Compound; Symmetry; Functional; Remark; Formation energy [eV per atom]
RuRhCo₂; P3m1; DFT-PBE; doubtful: it includes the strain energy of another functional's geometry; 0.11
MgB2ZrO6; R-3; DFT (LDA); -; -3.07